HSE06 run on In3Ga2Al2P7 (space group I-4m2, no. 119), constrained to the In3Ga2Al2As7 lattice finished: theoretical E_g (direct) = 1.448 eV
rMS-RPBEl run on MgAg2SnSe4 (space group I-42m), +1% biaxial strain in the (100) plane finished: theoretical E_g (direct) = 0.224 eV